| formula | space group | system | functional | remark | result | measured |
|---|---|---|---|---|---|---|
| geversite (platinum diantimonide) | - | - | DFT-PBEsol | - | DOS near E_F (about ±0.4 eV) 0.176 states/eV per atom | - |
| Nb2S3Se | P3m1 | - | PBE+D3(BJ) | - | lattice constant a 3.335 Å; c-axis lattice parameter 24.23 Å | - |
| MgZn3Ge2Si2N8 | P1 | - | PET-OMat-S (machine-learned potential) | - | V/N 11.2 Å^3/atom | - |
| (11-20) IrPtAu2 surface | No. 187 | 8.3 Å film | SevenNet-0 (machine-learned potential) | - | specific surface energy 1.48 J m⁻² | - |
| Cd4SeTe3 | No. 156 | Bi substitutional on Te (BiTe) (site 1 of 3), 1 in 12 | DFT-PBE | doubtful: the moment doesn't fit the electron count, so bands are partly filled on this k-mesh | calculated energy gap between occupied and unoccupied states 0.000 eV | - |
| Ga3TeSeS | - | 2D sheet | DFT (LDA) | - | E_vac − E_CBM 4.12 eV | - |
| ZrTiN2 | No. 123 | O substitutional on N (ON) (next to 4 Ti and 2 Zr), 12.5% O | DFT-PBE | - | DOS near E_F (about ±0.4 eV) 0.379 states/eV per atom | - |
| tungsten semicarbide (W2C) | No. 162 | - | DFT-PBEsol | - | lattice constant a 5.205 Å; c-axis lattice parameter 4.742 Å | a = 5.185, c = 4.723 Å (ε-Fe2N type, powder, sintered at 1920 K, composition about WC0.43-0.45, neutron diffraction) |